Formula	Symmetry	Case	Theory	Result
Mo4 V3	I4/mmm, #139	(110) biaxial strain, ε = +1.5%	r2SCAN meta-GGA	density of states N(E) averaged over approximately E_F ± 0.2 eV 0.611 states/eV per atom; strain energy E_s 6.541 meV/atom; mean biaxial stress (tension positive) 4.624 GPa
Ba6 Mg1 O2 Pb1	Fm-3m, #225	-	MS0	density of states N(E) averaged over approximately E_F ± 0.2 eV 0.892 states/eV per atom
Fe1 P1 Pd1	P4/nmm, #129	-	rVV10	density of states N(E) averaged over approximately E_F ± 0.2 eV 1.033 states/eV per atom; spin polarization ratio near the Fermi energy -12.13 %; Hill shear modulus 45.21 GPa; VRH-averaged elastic modulus E 123.9 GPa; elastic stiffness coefficient c11 218.3 GPa; elastic stiffness coefficient c12 90.95 GPa
Bi2 Ga2 S5	P-3m1, #164	-	rev-vdW-DF2	density of states N(E) averaged over approximately E_F ± 0.2 eV 0.181 states/eV per atom